DFT results

formula & space group & theory & absorption of a small sphere in water (400 to 700 nm) [μm²/μm³] & absorption of a small sphere in water (700 to 1350 nm) [μm²/μm³] \\
\hline
Au7Ga2 & P-62m & DFT (r2SCAN) & 18 & 2.9 \\
Y₂GaSb & Cmcm & r2SCAN+rVV10 & 15 & 6.1 \\
YAgAl₂ & R3̄m & DFT (r2SCAN) & 14 & 6.4 \\
Ti₆MnFe₅ & Cmmm & DFT (r2SCAN) & 6.5 & 2.2 \\
Ca₃Rh₈B₆ & Fmmm & DFT (r2SCAN) & 17 & 5.8 \\
Ca₂Pt₃Cu & P6₃/mmc & DFT (r2SCAN) & 16 & 5.6 \\
VCrMnAl & F-43m & DFT (r2SCAN) & 10 & 3.7 \\
V₅W₅Mo₂ & C2/m & DFT (r2SCAN) & 11 & 4.2 \\